Crystal, Space group, Method, Result
La2RhIrGa, P4/nmm, DFT-r2SCAN, bulk modulus K 79 GPa
HfGeTe3, Pnma, r2SCAN+rVV10, Pugh ratio (K/G) 1.54; longitudinal sound velocity vL 2.49 km/s; transverse wave speed cT 1.47 km/s; average elastic wave velocity vm 1.63 km/s; Debye temperature θD 153 K; minimum lattice contribution to the thermal conductivity 0.30 W/m-K
C5H16ClN2O4PPd, P-1, r2SCAN+rVV10, nearest-neighbour bond length d(H–O) 0.97 angstrom; nearest-neighbour bond length d(N–H) 1.02 angstrom; nearest-neighbour bond length d(H–C) 1.09 angstrom; nearest-neighbour bond length d(N–C) 1.48 angstrom; nearest-neighbour bond length d(P–O) 1.50 angstrom; nearest-neighbour bond length d(N–Pd) 2.00 angstrom
FrRbH2Cl4, I422, DFT-HSE06, calculated VBM–CBM gap 6.56 eV
CaLa2Bi3, Immm, r2SCAN+rVV10, cell volume per atom 35.7 Å3/atom
Pb2O(OH)I, C2/m, r2SCAN shifted to the HSE06 gap + spin-orbit coupling, "calculated absorption onset energy minus bandgap 0.29 eV; E_onset (direct absorption, α = 10/μm) 3.23 eV; α at 589 nm (direct transitions only) 0.00 per μm; η_max of an ideal 0.5 μm thick solar cell (direct transitions only) 7.6 %"
BaAgPuTe3, Cmcm, r2SCAN+rVV10, volume magnetization μ0M 0.30 T
Ag2NiTeO6, P-1, r2SCAN+U, bulk modulus K 107 GPa